Computed values

When tetragonal CoNi₂In (I4̄m2, No. 119) is calculated with PBEsol+DMFT, the maximum long-time d-shell magnetic moment in the paramagnetic phase is 1.166 Bohr magnetons, the maximum instantaneous local moment of a d shell is 1.668 Bohr magnetons and the ratio of the quasiparticle effective mass to the band mass is 3.086. When hexagonal CoPd₅ (P6̄m2, No. 187) (under biaxial strain of +1.6% in the (0001) plane) is calculated with PBEsol+DMFT, the maximum long-time d-shell magnetic moment in the paramagnetic phase is 1.886 Bohr magnetons and the maximum instantaneous local moment of a d shell is 2.050 Bohr magnetons.